First-principles data

amorphous InGaZnO4 (a-InGaZnO4), Zn atom (bonded to 4 O at 1.85 to 2.17 Å), pristine structure from quench run 7 | LAK on r²SCAN geometries (remark: such values missed their lab check; a learned potential made the glass; the sign means little, as η is near 1) | C_Q (e²qQ/h) of ⁶⁷Zn -35.8 MHz